Calculated properties

Crystal	Space group	Case	Theory	Cell volume per atom [Å3/atom]
cubic Cs2 I6 Li1 Y1	Fm-3m	under uniaxial strain of +1% in the [110] direction	MS-PBEl	46.6